DFT results

## Ti3MoCu2 (P4/mmm), (110) surface, 6.7 Å film
LDA results
density of states within about 0.2 eV of the Fermi energy: 1.322 states/eV per atom

## intermetallic Y₂ZnIn, slab cut parallel to the (110) plane, around 10 angstroms thick, outermost indium swapped out for tin
PBEsol results
density of states within about 0.2 eV of the Fermi energy: 0.638 states/eV per atom

## intermetallic Fe₃Pt₂Pd(110) (#123), 7.6-Å-thick slab
PBEsol results
density of states within about 0.2 eV of the Fermi energy: 1.055 states/eV per atom
spin polarization near EF: -57.95 %
largest atomic spin magnetic moment: 3.146 μ_B

## intermetallic Sc₂TiZn₆(101̄0) (#191), 19.2-Å-thick slab
HSE06 results
density of states within about 0.2 eV of the Fermi energy: 0.397 states/eV per atom
spin polarization near EF: -8.42 %
largest atomic spin magnetic moment: 1.235 μ_B